Calculated properties

a-InGaZnO4 obtained at a quenching rate of 270 K ps⁻¹, Zn atom (bonded to 4 O; 3.31 Å from the defect) at interstitial H (charge +1; as a hydroxyl; nearest metals Zn at 2.5 Å, Zn at 2.5 Å, In at 2.7 Å, Ga at 3.0 Å and Ga at 3.0 Å) / LAK on r2SCAN geometries (remark: such values missed their lab check; a learned potential made the glass) / ⁶⁷Zn quadrupole coupling C_Q (eQV_zz/h) -16.9 MHz
amorphous In-Ga-Zn oxide (In:Ga:Zn = 1:3:2), Zn atom (neighbours O at 2.01, 2.02, 2.06 and 2.23 Å; H at 1.78 Å; nearest metal In at 2.97 Å; 1.78 Å from the defect) at interstitial H (charge -1; as H on metal; nearest metals Zn at 1.8 Å, In at 1.9 Å, Ga at 2.7 Å, In at 3.2 Å and Ga at 3.2 Å) / LAK on r2SCAN geometries (remark: such values missed their lab check; a learned potential made the glass; usually not the lowest form at this charge) / ⁶⁷Zn quadrupole coupling C_Q (eQV_zz/h) 19.9 MHz / asymmetry ηQ of the quadrupole coupling tensor 0.49